Computed values

formula  space group  method  result
orthorhombic KMn₄(PO₄)₃  Pnma  r2SCAN+U  average electron effective mass 0.53 m_0
cubic Ba₂Au₆GaSi  Fm-3m  r²SCAN  Fermi-level DOS including spin-orbit effects 0.26 per eV per atom
orthorhombic Na₃MoO₃N  Pmn2₁  HSE  computed band-gap energy 5.06 eV
CaPtN  P42/mmc  r²SCAN  volume 16.8 Å³/atom
monoclinic PdCuGa₆  C2/m  r²SCAN  ρλ product along the least favorable axis 13.8 ×10⁻¹⁶ Ω m²
tetragonal SrCrO₃  -  r2SCAN+U  DOS at the Fermi level 0.57 per eV per atom
tetragonal ReIn₂H₅  I4mm  HSE  computed band-gap energy 1.67 eV
tetragonal La₁₂ZrIn₃  P4/mmm  r²SCAN  La 5d PDOS at EF (states/eV/La atom) 1.10; La 4f PDOS at EF (states/eV/La atom) 0.12; Zr 4d PDOS at EF (states/eV/Zr atom) 1.57; In 5s PDOS at EF (states/eV/In atom) 0.016; In 5p PDOS at EF (states/eV/In atom) 0.52
Li3Cu2PtO6  C2/m  r²SCAN  net spin moment 0.25 Bohr magnetons per atom
triclinic NaCu₂TeCl₈  P-1  r2SCAN+U+rVV10  magnitude of ms(Cu) with SOC 0.32 μ_B; spin contribution to the total magnetic moment with SOC 0.99 μB per formula unit
rhombohedral Ba₂Rh₃Sn  R-3m  r²SCAN  ρλ product along the least favorable axis 20.4 ×10⁻¹⁶ Ω m²
Au3GaSb  P21/m  r²SCAN  computed band-gap energy 0.00 eV
double perovskite Sm₂NiMnO₆  -  r2SCAN+U  site-projected moment m(Ni), neglecting 4f moments 1.65 μ_B; site-projected moment m(Mn), neglecting 4f moments 2.72 μ_B
tetragonal La₄AsSe₃  I4/mmm  r2SCAN+rVV10  mean Bader effective charge QB of La 1.58 e; mean Bader effective charge QB of As -1.82 e; mean Bader effective charge QB of Se -1.49 e
monoclinic K₂Mn(SO₄)F₃  P2₁/c  r2SCAN+U  computed band-gap energy 1.91 eV
Y2Rh3Ge5  Ibam  r²SCAN  K 133 GPa